Simulation summary

Compound  Space group  System  Method  Remark  Result
Rb<sub>6</sub>GaBAs<sub>4</sub>  C2  -  r2SCAN  doubtful  hole mass (harmonic mean over directions) 2.273 m_e
baddeleyite-type ScOF  -  ε<sub>biax</sub> = +1% in the (001) plane  PBEsol  doubtful  hole mass (harmonic mean over directions) 1.595 m_e
PbTaNO<sub>2</sub>  P4/mmm  lattice parameters set to BaTaNO<sub>2</sub> values  PBEsol  -  calculated band gap 0.5 eV
VNb2Mo4  R3m  -  HSE06  -  density of states within about 0.2 eV of the Fermi level 0.697 states/eV per atom
Li-Ta-Os-Sn compound LiTaOsSn  F-43m  -  r2SCAN  -  lowest optical phonon at the zone centre (negative if imaginary) 149.4 cm⁻¹
C<sub>2</sub>N<sub>2</sub>O<sub>6</sub>S<sub>2</sub>  C2/c  at 1.5 gigapascals  HSE06+D3(BJ)  -  volume 12 Å³ per atom
Cd<sub>3</sub>ZnS<sub>2</sub>Te<sub>2</sub>  R3m  -  MACE-MPA-0 (machine-learned potential)  without LO-TO splitting  highest zone-center phonon 258 cm⁻¹
C<sub>14</sub>H<sub>14</sub>N<sub>4</sub>O<sub>4</sub>  P-1  biaxially strained by +3% in the (001) plane, cell otherwise fixed  HSE06+D3(BJ)  -  calculated smallest direct gap 3.170 eV